{"formula": "4H-SiC", "case": "H_i-Vac_C, lowest-energy structure taken separately for each charge", "xc": "DFT-r2SCAN", "remark": "not checked against measurements", "P_min (q = +1, EF at VBM), lowest principal value of the elastic dipole tensor Pij (P > 0 for expansion) [eV]": -5.8, "intermediate principal component of the defect elastic dipole in charge state +1, Fermi energy at the valence-band maximum, positive for a defect that expands the host [eV]": -0.3, "highest principal component of the elastic dipole tensor, P_max (charge state +1, Fermi level at the valence band maximum, positive for expansion of the host) [eV]": 13.0}
{"formula": "baddeleyite-type HfO2", "case": "Te_O center, lowest-energy structure taken separately for each charge", "xc": "DFT-HSE06", "remark": "the supercell may bias an open shell's anisotropy; not checked against measurements", "P_min (q = -1, EF at VBM), lowest principal value of the elastic dipole tensor Pij (P > 0 for expansion) [eV]": 9.6, "intermediate principal component of the defect elastic dipole in charge state -1, Fermi energy at the valence-band maximum, positive for a defect that expands the host [eV]": 21.2, "highest principal component of the elastic dipole tensor, P_max (charge state -1, Fermi level at the valence band maximum, positive for expansion of the host) [eV]": 40.1}
{"formula": "alpha-Al2O3", "sg": "R-3c", "case": "Co_i center, lowest-energy structure taken separately for each charge", "xc": "DFT-HSE06", "remark": "the supercell may bias an open shell's anisotropy; not checked against measurements", "P_min (q = +2, EF at VBM), lowest principal value of the elastic dipole tensor Pij (P > 0 for expansion) [eV]": 9.2, "intermediate principal component of the defect elastic dipole in charge state +2, Fermi energy at the valence-band maximum, positive for a defect that expands the host [eV]": 9.2, "highest principal component of the elastic dipole tensor, P_max (charge state +2, Fermi level at the valence band maximum, positive for expansion of the host) [eV]": 38.6}